Calculated properties

At the r2SCAN+U level, Cu2MnO4Sn (space group C2/m, monoclinic) shows a theoretical least direct gap of 0.80 eV.